DFT results

CaTi3O7 (Pnma), (100) surface | r2SCAN+U | E_vac − E_VBM: 5.28 eV
(010) SrS₃ surface (Aea2, #41) | r2SCAN | E_vac − E_VBM: 5.05 eV
InGaN2 (I-42d), (102) surface | r2SCAN+rVV10 | E_vac − E_VBM: 5.61 eV
(001) HoTiO₃Cl surface (C2/m, #12) | r2SCAN+rVV10 (remark: 4f levels left out) | E_vac − E_VBM: 7.85 eV
orthorhombic Ba2SiO4 (Pnma), (001) surface | r2SCAN | E_vac − E_VBM: 3.93 eV
(100) cristobalite-like BPO₄ surface | r2SCAN | E_vac − E_VBM: 9.24 eV
(010) Tl₄SeI₂ surface (Cmce, #64) | r2SCAN+rVV10 | E_vac − E_VBM: 4.38 eV
(001) Sr₂AlO₃F surface (P4/nmm, #129) | r2SCAN | E_vac − E_VBM: 3.62 eV